Calculated properties

Er6MnBi2 (space group P-62m), j: 0.95, double counting: fixed, bands: r2scan, kelvin: 600 by r2SCAN+DMFT at 600 K with J = 0.95 eV and a fixed double counting, paramagnetic (remark: 4f levels left out; 4f moments left out) => DMFT spectral gap in the paramagnetic state 0.0 eV, correlation-induced mass enhancement calculated with DMFT 1.20, DMFT Sommerfeld coefficient per mole of formula units 12.0 mJ/(mol K²), largest PM-state long-lived site magnetic moment along one axis calculated with DMFT 1.30 μB, maximum instantaneous local moment along a single axis (DMFT) 2.73 μB
YGa2 (11-22) (space group P6/mmm) by r2SCAN+rVV10 => work function Φ 4.08 eV
K2SnO3 (space group Pnma) by HSE => calculated VBM–CBM gap 3.93 eV
orthorhombic CaZrO3 by diffusion Monte Carlo on cohesion (with LDA's fixed nodes, against r2SCAN) => DMC correction to E_coh -0.08 eV/atom